Calculated properties

With r2SCAN, we obtain for a P atom occupying a S lattice site (P_S) (next to 1 Hf and 2 Zr) in a sheet of HfZrTaS6 (on 1 of 18 sublattice sites) a work function Φ of 5.3 eV.

With HSE06, we obtain for the (100) surface of orthorhombic SrLa7 [Immm] (slab thickness = 7.4 Å) a work function Φ of 2.8 eV.